DFT results

Ca3Ga4Zn7 [C2/m, No. 12] | r2SCAN | mean Ca Bader volume: 13.7 Å3 | mean Zn Bader volume: 18.4 Å3 | mean Ga Bader volume: 21.7 Å3
Al4La2Pt3Sn [P-4m2, No. 115], 119Sn Mössbauer spectrum | r2SCAN | Sn Mössbauer shift δ (w.r.t. CaSnO3 or SnO2): 1.77 mm/s | Sn Mössbauer ΔE_Q: 1.52 mm/s | V_zz at the Sn nucleus: -18.3 ×10²¹ V/m² | asymmetry parameter of the electric field gradient at Sn: 0.00
InAl4S7 [Pmn21] | r2SCAN | energy above the convex hull: 69 meV/atom | atomisation energy per atom: 4.21 eV/atom | density: 2.55 g cm⁻³
CuNa2O2 [Immm, No. 71] | r2SCAN | m_h* along c: 3.8 m_0 | a-axis hole effective mass: 27 m_0 | hole effective mass along b: 37 m_0
Al2CrGaS6 [C2/c, No. 15] | r2SCAN | shortest Al–S bond length: 2.23 Å | shortest Cr–S bond length: 2.40 Å | shortest Ga–S bond length: 2.40 Å
Ca2Ni9Zr [R-3m, No. 166] | r2SCAN | magnitude of e²qQ/h at the Zr site: 38.5 MHz | maximum zirconium nuclear quadrupole resonance (NQR) frequency: 11.6 MHz
Ba2LaSr3Te6 [C2/m, No. 12] | r²SCAN+rVV10 | elastic constant C11: 89.0 GPa | elastic constant C12: 11.3 GPa | elastic constant C13: 14.1 GPa | elastic constant C22: 66.4 GPa | elastic constant C23: 37.7 GPa | elastic constant C33: 63.7 GPa
MnIr3 [I4/mmm] | r2SCAN | magnetic moment per atom: 0.00 μB/atom
Hf2La3N6 [I4/mmm, No. 139] | HSE06 | theoretical spin-resolved band gap (one channel): 1.82 eV
C4H4O2 [P-1, No. 2] | r²SCAN+rVV10 | number of electrons in occupied 2p states per C atom: 2.6 | barycentre of the filled part of the C 2p band referenced to the valence band edge E_v: -3.82 eV | number of electrons in occupied 1s states per H atom: 0.6 | barycentre of the filled part of the H 1s band referenced to the valence band edge E_v: -4.80 eV | number of electrons in occupied 2p states per O atom: 4.6 | barycentre of the filled part of the O 2p band referenced to the valence band edge E_v: -3.63 eV
Al9Ni2Y [I41/amd, No. 141] | r2SCAN | incompressibility: 107 GPa
Ag3Ga4InLa2 [P-4m2, No. 115] | r2SCAN | D(E_F): 0.38 per eV per atom
CrGeHf [P-62m, No. 189] | r2SCAN | μ_0M_s: 0.48 T | Fermi-level spin polarization: -29 %
AuPd2Sr4 [Cm, No. 8] | r2SCAN | ω_p: 2.42 eV | root mean square (RMS) electron velocity on the Fermi surface: 4.28 ×10⁵ m/s | electrical resistivity times electron MFP: 39.1 ×10⁻¹⁶ Ω m² | minimum unscreened plasma frequency: 1.87 eV | maximum plasma energy ħω_p: 2.84 eV | resistivity–mean free path product along the best axis: 29.4 ×10⁻¹⁶ Ω m²
La3N2Cl3 [Cmcm] | r²SCAN+rVV10 | shortest La–N bond length: 2.34 Å | shortest La–Cl bond length: 2.86 Å
NiPtZn [C2/m] | r2SCAN | worst-axis resistivity scaling figure of merit ρ_0 × λ: 12.9 ×10⁻¹⁶ Ω m² | transport spin polarization P_t: 58 %